Calculated properties

InSc3Li4S8 (R-3m)
functional: r2SCAN
nearest neighbours (Sc–S): 2.59 Å
nearest neighbours (In–S): 2.62 Å
nearest neighbours (Li–S): 2.64 Å

NaAg2IrBr8 (P-1)
functional: HSE06
calculated band gap: 0.72 eV

C24H32N2NiO10 (P-1)
functional: r2SCAN+rVV10
site moments (N): 0.04 μB
site moments (Ni): 1.66 μB

FrRbTl2Cl8 (I-4)
functional: r2SCAN+rVV10
band centre from the valence band top (filled shells, Cl 3p): -0.82 eV

C8H20BNaO4 (P2_12_12)
functional: r2SCAN+rVV10
bulk modulus: 10 GPa

Ti3SnH (Pm-3m)
functional: r2SCAN
electrons per atom (filled shells, H 1s): 1.2
band centre from the Fermi level (filled shells, H 1s): -6.73 eV

Cu3Ag5 (P4mm)
functional: r2SCAN
electrons per atom (filled shells, Cu 3d): 9.8
band centre from the Fermi level (filled shells, Cu 3d): -2.69 eV
electrons per atom (filled shells, Ag 4d): 9.9
band centre from the Fermi level (filled shells, Ag 4d): -4.93 eV

BiZn2K2Sb (P-6m2)
functional: r2SCAN
r2SCAN gap without the coupling: 0.10 eV

BiGa3B4O12 (R32)
functional: r2SCAN
calculated band gap: 4.58 eV

Au4CuPd2 (C2/m)
functional: r2SCAN
interband ε2 (3 eV): 10
interband ε2 (5 eV): 5.0

NpCeBa2S6 (P2_1/c)
functional: r2SCAN+rVV10
volume: 28.0 Å³/atom

GaRhMg2Ba (P4/mmm)
functional: r2SCAN
magnetisation: 0.035 T
spin polarisation at Fermi level: 34 %

V2CoRhGe2 (Pm)
functional: r2SCAN
electron effective mass: 0.48 m_e

Pd4Ca2GeP3 (P-4m2)
functional: r2SCAN
volume: 17.5 Å³/atom

Ca5Ga4 (C2/m)
functional: r2SCAN
shear modulus: 22.0 GPa
Young's modulus: 54.8 GPa
Poisson ratio: 0.25
density: 3.24 g/cm³
hydrostatic bulk modulus: 34.6 GPa
universal anisotropy index: 1.3

ordered Mn3Ge0.5Si0.5 (P4/mmm)
functional: r2SCAN
mean Bader charge (Mn): 0.26 e
mean Bader charge (Ge): -0.81 e
mean Bader charge (Si): -0.75 e

Ba2AgAu3Ga4 (P-4m2)
functional: r2SCAN
bulk modulus: 67 GPa

AuPrGe (P6_3mc)
functional: r2SCAN
remark: metallic, and in good metals electrons carry most of the heat
bulk over shear modulus: 2.04
longitudinal sound speed: 3.91 km/s
transverse sound speed: 2.13 km/s
mean sound speed: 2.37 km/s
Debye temperature: 248 K
minimum lattice thermal conductivity: 0.56 W/(m K)

C6H8BaO10S2 (P-1)
functional: r2SCAN+rVV10
elastic constant (C11): 46.3 GPa
elastic constant (C12): 26.7 GPa
elastic constant (C13): 22.2 GPa
elastic constant (C22): 54.4 GPa
elastic constant (C23): 26.6 GPa
elastic constant (C33): 82.9 GPa

Sr2Ba (R-3m)
functional: r2SCAN
absorption of a small sphere in water (400 to 700 nm): 54 μm²/μm³
absorption of a small sphere in water (700 to 1350 nm): 9.8 μm²/μm³

Mo3ScK3O12 (Pca2_1)
functional: HSE06
calculated least direct gap: 5.58 eV
calculated band gap with spin-orbit coupling: 5.55 eV

AuAgCs4Sb2 (C2/m)
functional: r2SCAN+rVV10
volume: 40.5 Å³/atom

CdSrCl4 (I4_1/a)
functional: r2SCAN + spin-orbit coupling
valence spin splitting: 0.00 meV
valence spin splitting coefficient α: 0.00 eV Å
conduction spin splitting: 0.00 meV
conduction spin splitting coefficient α: 0.00 eV Å

HfCoCu (Cmcm)
functional: r2SCAN
shear modulus: 63.3 GPa
Young's modulus: 170 GPa
Poisson ratio: 0.34
density: 11.8 g/cm³
hydrostatic bulk modulus: 176 GPa
universal anisotropy index: 0.49